Calculated properties

α-cristobalite SiO2(101) with 4.9 single silanols per nm², band of the bend of OH bonded to Si (mixed with the Si-O stretch of OH bonded to Si; motion of the slab's own bonds; 3 modes per cell) at the reacting site after the step O-H* + HfI4 → O-HfI3* + HI, 1.6 nm² cell; r²SCAN+rVV10 (remark: such values missed their lab check in r2SCAN+rVV10; the product may have lower forms; less sure, as it couples to atoms that were held); harmonic frequency ω of the band's lowest-frequency mode: 865 cm-1; ω_harm (highest mode of the band): 882 cm-1; harmonic vibrational frequency for an electric field normal to the surface: 880 cm-1; harmonic vibrational frequency (E ∥ surface): 870 cm-1